DFT results

wurtzite GaP [P63mc] | r²SCAN with independent particles and r²SCAN's gap | high-frequency dielectric constant ε∞ in the independent-particle approximation: 9.40 | polarization anisotropy of the absorption onset: 0.15 eV; vs measured: GaP (zincblende, F-43m): electronic permittivity = 9.11 (300 K, derived from refractive index data)